## orthorhombic LaY$_2$Fe (Pnma)
DFT (r2SCAN) results
mean atomic volume: 28.0 Å^3/atom